Computed values

* ε-FeSi-type NiSi: SevenNet-l3i5 (machine-learned potential) formation energy per atom -0.4 eV atom⁻¹ [experiment: NiSi (Pnma): formation enthalpy -20.5 kcal/mol (298 K)]